CsNb3O6 [Cm] / r2SCAN+rVV10 / shear modulus 31 GPa / Young's modulus 80 GPa
Y$_{2}$Pd$_{5}$Si$_{2}$ [P4/mmm] / DFT-r2SCAN / shear modulus 58 GPa / Young's modulus 153 GPa
FeNi$_{4}$N [Cmmm] / DFT-r2SCAN / shear modulus 53 GPa / Young's modulus 145 GPa
K2BiNbO6 [R3] / DFT-r2SCAN / shear modulus 29 GPa / Young's modulus 77 GPa
SrScGe [I4/mmm] / DFT-r2SCAN / shear modulus 38 GPa / Young's modulus 89 GPa
Be2SiC2 [P42/nmc] / DFT-r2SCAN / shear modulus 203 GPa / Young's modulus 453 GPa
Li3Ba4CuP4 [P63/mmc] / r2SCAN+rVV10 / shear modulus 34 GPa / Young's modulus 83 GPa
alpha-arsenic(III) selenide / r2SCAN+D4 / shear modulus 6 GPa / Young's modulus 16 GPa; vs lab value: As2Se3 (amorphous): shear modulus = 7 GPa; As2Se3 (amorphous, glass): Young's modulus = 18.3 GPa
Sr$_{3}$YAlNb$_{4}$SiO$_{14}$ [P2$_{1}$] / DFT-r2SCAN / shear modulus 51 GPa / Young's modulus 134 GPa
ZrTi2N [Cmmm] / DFT-r2SCAN / shear modulus 96 GPa / Young's modulus 238 GPa
IrN$_{3}$F$_{3}$ [P2$_{1}$2$_{1}$2$_{1}$] / r2SCAN+rVV10 / shear modulus 9 GPa / Young's modulus 25 GPa
In23MoSe30S6 [Cm] / r2SCAN+rVV10 / shear modulus 15 GPa / Young's modulus 40 GPa
RbHf5Zr2N8 [P-6m2] / DFT-r2SCAN / shear modulus 125 GPa / Young's modulus 312 GPa
Pd$_{5}$InTe$_{2}$ [I4/mmm] / DFT-r2SCAN / shear modulus 24 GPa / Young's modulus 61 GPa
LiGaO$_{2}$ (lithium gallium oxide) [Pmc2$_{1}$] / r2SCAN+rVV10 / shear modulus 50 GPa / Young's modulus 129 GPa
CmBN2 [R-3c] / DFT-r2SCAN / shear modulus 70 GPa / Young's modulus 183 GPa
ScMn$_{2}$Fe$_{4}$Sn$_{6}$ [Cmmm] / DFT-r2SCAN / shear modulus 64 GPa / Young's modulus 158 GPa
Si5B11C5P11 [Pmm2] / r2SCAN+rVV10 / shear modulus 182 GPa / Young's modulus 412 GPa
Ag2ZnNiO4 [C2/c] / DFT-r2SCAN / shear modulus 42 GPa / Young's modulus 116 GPa
NaTl$_{8}$YTe$_{6}$ [I4/m] / r2SCAN+rVV10 / shear modulus 15 GPa / Young's modulus 38 GPa
YScZrPbB$_{3}$N [P-6m2] / DFT-r2SCAN / shear modulus 84 GPa / Young's modulus 206 GPa
Cu5Au4Si [Cmmm] / DFT-r2SCAN / shear modulus 28 GPa / Young's modulus 79 GPa
Ba$_{7}$AgAl$_{17}$Se$_{32}$ [P1] / DFT-r2SCAN / shear modulus 17 GPa / Young's modulus 43 GPa
Ac2Se3 [Pnma] / DFT-r2SCAN / shear modulus 28 GPa / Young's modulus 72 GPa
CsAgHg2Si2Te6 [P-1] / r2SCAN+rVV10 / shear modulus 6 GPa / Young's modulus 16 GPa
CsNbTeO6 [Imma] / DFT-PBEsol / shear modulus 86 GPa / Young's modulus 207 GPa
Zr$_{6}$RuTe$_{2}$ [P-62m] / DFT-r2SCAN / shear modulus 62 GPa / Young's modulus 159 GPa
RbY$_{3}$Hf$_{2}$O$_{9}$ [P2$_{1}$/m] / DFT-PBEsol / shear modulus 66 GPa / Young's modulus 169 GPa
RbCa23Zr3TaO32 [Amm2] / DFT-r2SCAN / shear modulus 69 GPa / Young's modulus 170 GPa
CsNi$_{2}$SiO$_{3}$(AsO$_{4}$) [R-3] / r2SCAN+U+rVV10 / shear modulus 44 GPa / Young's modulus 111 GPa
K$_{3}$La$_{2}$Cd$_{4}$As$_{3}$Se$_{4}$ [P-3m1] / DFT-r2SCAN / shear modulus 21 GPa / Young's modulus 54 GPa
KSr$_{4}$P$_{2}$I$_{3}$ [R-3m] / DFT-r2SCAN / shear modulus 17 GPa / Young's modulus 43 GPa